Calculated properties

Li₂CdSiS₂Se₂ (Fmm2) | HSE06 | onset of strong absorption (10 per μm) 4.100 eV | reflectance at 589 nm 15.39 % | refractive index at 589 nm 2.291 | extinction coefficient at 589 nm 0.000 | refractive index at 193 nm 2.381 | extinction coefficient at 193 nm 1.321
Fe₃Cu₃C₂ (iron copper carbide) (R32) | r²SCAN | density of states within about 0.2 eV of the Fermi level 0.539 states/eV per atom | spin polarisation near the Fermi level -53.93 % | largest spin moment on one atom 1.872 μB
C₆H₁₄N₂O₁₀ (P1̄) | GGA-PBEsol (remark: doubtful: it includes the strain energy of another functional's geometry) | formation energy -0.63 eV/atom
Mn₂FeGe (manganese iron germanide) (P4/mmm) | r²SCAN (remark: doubtful: it relaxed to a cell whose proportions differ from the given one's by over 8%) | density of states within about 0.2 eV of the Fermi level 0.435 states/eV per atom | mean Fermi velocity 2.696 10⁵ m/s | spin polarisation near the Fermi level -22.68 % | largest spin moment on one atom 3.104 μB
ordered Rb₁.₅KLi₀.₅Sb (R3̄m) | r2SCAN+SOC | electron effective mass 0.18 m_e
Hf3FeRh2 (P4/mmm), +2.4% biaxial strain in the (001) plane | HSE06 | magnetic moment 0.17 μB/atom
Cd3PbS2Te2 (R3m) | GGA-PBEsol | electron effective mass 0.15 m_e
NbCr3CN3 (P3m1) | RPA@PBEsol (remark: doubtful: it includes the strain energy of another functional's geometry) | formation energy -0.43 eV/atom
ordered In₀.₆₂₅Ga₀.₃₇₅Se₀.₈₇₅S₀.₁₂₅ (P3m1), under 2 GPa | r2SCAN+D4 | calculated band gap 0.92 eV
SiF4 (C2/c) | r²SCAN (remark: doubtful: it includes the strain energy of another functional's geometry) | formation energy -3.29 eV/atom
BaPb₃S₄ (barium lead sulfide) (P4/mmm) | r²SCAN | volume 28.4 Å³/atom
VMn₃Te₈ (vanadium manganese telluride) (R3̄m) | rev-vdW-DF2 | magnetic moment 0.83 μB/atom
Ge₂H₁₂Ga₂N₂ (P2₁/c) | HSE06 (remark: doubtful: it includes the strain energy of another functional's geometry) | formation energy -0.07 eV/atom
full-Heusler MnRu₂Sb | GGA-PBEsol | formation energy -0.08 eV/atom
Mg6Rh4ZnCdSi4 (Cm) | r²SCAN | volume 16.4 Å³/atom
Sc₂AsTe (P6₃/mmc) | HSE12 | volume 22.5 Å³/atom
Ca-Mg-Ni-Sn compound Ca₂MgNi₄Sn₃ (P4̄m2) | GGA-PBEsol | volume 19.1 Å³/atom
Be3Zn3S4Te2 (P3m1), +1.5% biaxial strain in the (0001) plane | PET-OMat-S (machine-learned potential) | volume 20.5 Å³/atom
ordered Ga₀.₆₂₅Al₀.₃₇₅Te₀.₃₇₅Se₀.₆₂₅ (P3m1) | LDA | calculated smallest direct gap 0.566 eV
Co-Cu-Ni compound Co₂Cu₂Ni (P1̄) | optPBE-vdW | density of states within about 0.4 eV of the Fermi level 1.006 states/eV per atom | spin polarisation near the Fermi level -62.87 % | largest spin moment on one atom 1.576 μB
Sc-Ru-Zn-Cu compound Sc₈Ru₂ZnCu (I4/mmm) | PET-OMat-S (machine-learned potential) | volume 20.2 Å³/atom
AuS₂Cl (C222₁), under uniaxial strain of +1% in the [100] direction, other dimensions fixed | r2SCAN+D3(BJ) | median energy of the optical transitions 2.468 eV | energy relative to the unstrained cell 0.780 meV/atom | uniaxial stress, positive in tension 1.170 GPa
ordered GaP₀.₂₅As₀.₂₅Sb₀.₅ (Amm2), under 1.5 GPa | WC | volume 24.7 Å³/atom
Ni2Cu4Al9 (P-3m1) | LAK | density of states within about 0.4 eV of the Fermi level 0.214 states/eV per atom